First-principles data

| formula | space group | method | remark | energy of mixing from Ag2O and Ag2S in the Pn-3m structure [meV/atom] |
|---|---|---|---|---|
| Ag8S3O | F-43m | PBEsol | doubtful: the cell and its end members may not have kept one structure | 30.75 |
| Ag4SO | P-43m | LDA | - | -16.86 |